HISS predicts that the (001) terbium dodecaboride surface [Fm-3m, #225] (7.4 Å thick) has a theoretical electronic band gap of 0.00 eV. Measurements on bulk TbB12 (UB12 type, Fm-3m) find a band gap of 0 eV (metallic, no gap).
PBEsol+D3(BJ) gives Ga5InSb3As3 [Pmm2, #25] (remark: doubtful: it includes the strain energy of another functional's geometry) an enthalpy of formation of -0.11 eV per atom.
HSE gives the (110) ordered Mg2In2.5Ga0.5 surface [P4/mmm, #123] (9.1 Å thick) a theoretical electronic band gap of 0.00 eV.
WC gives the (10-10) Al3As2Sb surface [P6_3mc, #186] (10.7 Å thick) a CBM depth below vacuum of 3.95 eV.
PET-MAD-S 1.6 (machine-learned potential) gives ZnPt2RhSc4 [R-3m, #166] (remark: without LO-TO splitting) a maximum zone-center phonon frequency (no LO-TO splitting) of 255 1/cm.
GGA-PBEsol predicts that kappa-phase Mo4Zr9O3 has a density of states N(E) averaged over approximately EF ± 0.4 eV of 0.697 states/eV per atom, a polycrystalline shear modulus in the Voigt-Reuss-Hill approximation of 71.50 GPa, an aggregate Young's modulus Y (VRH) of 188.1 GPa, a C11 of 262.6 GPa, a C12 of 116.6 GPa and a C13 of 117.8 GPa.
HSE predicts that the (10-10) Sn4CuAuNi2 surface [P-3m1, #164] (3.5 Å thick) (remark: doubtful: it includes the strain energy of another functional's geometry) has a surface energy γ of 0.90 J/m^2.
r²SCAN gives ordered Pb2SnTe1.5Se1.5 [C2/m, #12] (remark: doubtful) a hole effective mass (harmonic mean over directions) of 0.115 m_e.
HSE predicts that Se(P) (site 2 of 5) in ordered In0.2Al0.8P [Cm, #8] (6.67% Se doping) has a theoretical largest gap near EF of 2.150 eV and a theoretical occupied-unoccupied gap of 0.000 eV.
r²SCAN predicts that AlCoFe7Nb3 [P3m1, #156] (remark: not the ground state) has an a-axis length of 4.851 Å and a c of 7.862 Å.
HSE06+D3(BJ) predicts that Cs substituting for Sr (site 2 of 2) in Sr3Bi2S4Te2 [R-3m] (1 in 9) has a theoretical largest gap near EF of 1.075 eV and a maximum spin magnetic moment on a single atom of 0.371 μ_B.
HSE predicts that a neutral Al-on-Sc antisite (6-fold site) in Sc3AlO6 [C2/m] (40-atom cell, from the pure elements) (remark: doubtful: it includes the strain energy of another functional's geometry) has a formation energy of 1.38 eV.